* rhombohedral aluminium fluoride, Zn incorporated on the Al sublattice: r²SCAN with HSE06 band edges (remark: a further charge may be stable; this method missed its lab check) highest stable charge state 0.00 e, q_min (lowest stable charge state) -1 e
* ordered In0.125Al0.875N in Cm, no. 8, Pb incorporated on the In sublattice, an ordered alloy: hybrid DFT (HSE06) (remark: this method missed its lab check) highest stable charge state 1 e, q_min (lowest stable charge state) -1 e
* 3C-silicon carbide, Mo incorporated on the Si sublattice: r²SCAN with HSE06 band edges highest stable charge state 2 e, q_min (lowest stable charge state) 0.00 e
* h-BN in P63/mmc, interstitial Ni: r²SCAN+rVV10 with HSE06 band edges (remark: a lower state may be missing) highest stable charge state 2 e
* calcium fluoride (CaF2) in Fm-3m, no. 225, Mg interstitial: hybrid DFT (HSE06) (remark: a lower state may be missing; the carriers may be the host's own; a further charge may be stable; this method missed its lab check) highest stable charge state 2 e
* zinc-blende GaAs in F-43m, interstitial Si: r²SCAN with HSE06 band edges (remark: a lower state may be missing) highest stable charge state 2 e
* CuAu-I Ga0.5Al0.5As, Au incorporated on the Ga sublattice, an ordered alloy: DD-RSH-CAM highest stable charge state 1 e, q_min (lowest stable charge state) -2 e
* α-germanium telluride, As incorporated on the Ge sublattice: r²SCAN+rVV10 with HSE06 band edges (remark: a further charge may be stable; this method missed its lab check) highest stable charge state 1 e, q_min (lowest stable charge state) 0.00 e
* wurtzite gallium nitride, Ir incorporated on the Ga sublattice: hybrid DFT (HSE06) highest stable charge state 2 e, q_min (lowest stable charge state) -1 e
* bixbyite indium(III) oxide, Fe interstitial: r²SCAN with HSE06 band edges (remark: a lower state may be missing; a charge may not be stable; the carriers may be the host's own; a further charge may be stable) highest stable charge state 4 e
* Al3YN4 in Cm, no. 8, La incorporated on the Y sublattice, an ordered alloy: r²SCAN with HSE06 band edges highest stable charge state 1 e, q_min (lowest stable charge state) 0.00 e
* α-beryllium oxide, H interstitial: hybrid DFT (HSE06) highest stable charge state 1 e, q_min (lowest stable charge state) -1 e